First-principles data

We ran r2SCAN on Sn₂PbSi (P3m1) (at a pressure of 1.5 GPa) and found that its density of states within about 0.2 eV of the Fermi level is 0.173 states/eV per atom. When Fe₂Si (P3̄m1) (ε_biax = +1% in the (0001) plane, all other strains zero) is calculated with PBEsol, the magnetic moment is 0.67 μB per atom. When BSeCl (Amm2) (+2% uniaxial strain along [010]) is calculated with rVV10 (remark: without LO-TO splitting), the highest zone-center phonon is 945 cm⁻¹. When Pt₃In₄ (R3̄m) (constrained to the Rh₃In₄ lattice) is calculated with PBEsol, the density of states within about 0.2 eV of the Fermi level is 0.358 states/eV per atom.